DFT results

Formula, Space group, Functional, Remark, Slowest magnon speed [km/s]
CrSb2Zr5, "I4/mcm, #140", DFT (r2SCAN), "With all its spins parallel, the crystal lies 79 meV per spin above this order in r2SCAN, which is far less than in the model. So its spins don't follow the model, and none of these values can be relied on", 27